| crystal | case | method | remark | initial-state oxygen 1s core-electron binding energy minus its mean value in the film without defects [eV] | defect-induced initial-state shift in the O 1s binding energy of the same atom [eV] |
|---|---|---|---|---|---|
| a-In–Ga–Zn–O with cation ratio In:Ga:Zn = 1:4:1 | O atom (bonded to 1 In and 2 Ga; 2.82 Å from the defect) at an O vacancy (charge +2; the missing O was bonded to 2 Ga and 1 Zn; nearest metals Ga at 2.0 Å, Ga at 2.3 Å, Ga at 2.6 Å, Zn at 2.7 Å and In at 3.4 Å) | r2SCAN | not checked against measurements; a learned potential made the glass; includes a lasting rearrangement of the glass; without the cell's charged background, about 0.2 eV higher per unit of positive charge; with the core hole its sign may differ | 0.66 | 0.20 |
| a-In–Ga–Zn–O with cation ratio In:Ga:Zn = 1:2:1 | O atom (bonded to 2 In and 1 Zn; 3.03 Å from the defect) at an O vacancy (charge +2; the missing O was bonded to 2 In, 1 Ga and 1 Zn; nearest metals In at 2.3 Å, In at 2.5 Å, Ga at 2.5 Å, Zn at 2.5 Å and In at 3.3 Å) | r2SCAN | not checked against measurements; a learned potential made the glass; without the cell's charged background, about 0.2 eV higher per unit of positive charge; with the core hole its sign may differ | -0.20 | 0.45 |
| amorphous indium zinc oxide with an atomic In:Zn ratio of 1:2 | O atom (bonded to 1 In and 3 Zn; 3.82 Å from the defect) at interstitial H (charge -1; as H on metal; nearest metals Zn at 1.8 Å, In at 2.0 Å, Zn at 2.8 Å, Zn at 3.0 Å and In at 3.0 Å) | r2SCAN | not checked against measurements; a learned potential made the glass; usually not the lowest form at this charge; without the cell's charged background, about 0.2 eV higher per unit of positive charge; with the core hole its sign may differ | -0.63 | -0.16 |
| amorphous gallium zinc oxide with an atomic Ga:Zn ratio of 1:1 | O atom (bonded to 1 Ga and 3 Zn; 3.87 Å from the defect) at an O vacancy holding one H (charge +1; as H on metal; the missing O was bonded to 2 Ga and 1 Zn; nearest metals Ga at 1.5 Å, Ga at 2.1 Å, Zn at 2.3 Å, Ga at 3.3 Å and Ga at 3.4 Å) | r2SCAN | not checked against measurements; a learned potential made the glass; without the cell's charged background, about 0.2 eV higher per unit of positive charge; with the core hole its sign may differ | 0.58 | -0.03 |
| amorphous Ga-Zn oxide (Ga:Zn = 1:2) | O atom (bonded to 2 Ga and 1 Zn; 3.73 Å from the defect) at an O vacancy holding two H (charge 0; as two H on metals; the missing O was bonded to 4 Zn; nearest metals Zn at 1.6 Å, Zn at 1.8 Å, Zn at 2.3 Å, Zn at 2.6 Å and Zn at 3.4 Å) | r2SCAN | not checked against measurements; a learned potential made the glass; with the core hole its sign may differ | 0.07 | 0.22 |
| amorphous In-Zn oxide (In:Zn = 1:5) | O atom (bonded to 4 Zn; 2.91 Å from the defect) at an O vacancy holding one H (charge +1; as H on metal; the missing O was bonded to 2 In and 2 Zn; nearest metals Zn at 2.0 Å, In at 2.2 Å, Zn at 2.3 Å, In at 2.4 Å and In at 2.8 Å) | r2SCAN | not checked against measurements; a learned potential made the glass; without the cell's charged background, about 0.2 eV higher per unit of positive charge; with the core hole its sign may differ | -0.31 | 0.06 |
| a-In–Ga–Zn–O with cation ratio In:Ga:Zn = 1:1:2 | O atom (neighbours Ga at 1.83 Å (which has 4 O), Ga at 1.85 Å (4 O), Zn at 2.14 Å (4 O); 3.19 Å from the defect) at an O vacancy (charge 0; the missing O was bonded to 1 In and 2 Zn; nearest metals Zn at 1.9 Å, Zn at 2.0 Å, Ga at 2.7 Å, In at 2.7 Å and Zn at 3.5 Å) | r2SCAN | not checked against measurements; a learned potential made the glass; with the core hole its sign may differ | 0.20 | 0.64 |
| amorphous In-Zn oxide (In:Zn = 5:1) | O atom (bonded to 2 In and 1 Zn; 2.88 Å from the defect) at an O vacancy (charge 0; the missing O was bonded to 2 In and 1 Zn; nearest metals In at 1.2 Å, In at 2.1 Å, Zn at 2.2 Å, Zn at 3.1 Å and In at 3.4 Å) | r2SCAN | not checked against measurements; a learned potential made the glass; with the core hole its sign may differ | -0.12 | 0.07 |